According to LAK on r²SCAN geometries, a Zn atom (bonded to 4 O; 2.30 Å from the defect) at an O vacancy holding one H (charge -1; as H on metal; the missing O was bonded to 2 Ga and 1 Zn; nearest metals In at 2.0 Å, In at 2.1 Å, In at 2.4 Å, Ga at 2.8 Å and Ga at 3.5 Å) in non-crystalline InGaZnO4 (remark: such values missed their lab check; a learned potential made the glass; it may ionize in a larger cell; metals trap two of the electrons, and in HSE06 such forms are almost never as stable as charge +1) has a zinc-67 quadrupolar coupling C_Q of 17.5 MHz.